Simulation summary

With r2SCAN meta-GGA, we obtain for O_C + H near the SiO2/4H-SiC interface on the (11-20) face (interface 1, 2.5 Å inside the 4H-SiC) (remark: one site in one model; shallow levels aren't counted) a most stable defect charge state at the valence-band edge of 4H-SiC of 1 e and a stable charge state for EF at the 4H-SiC conduction band minimum of -1 e.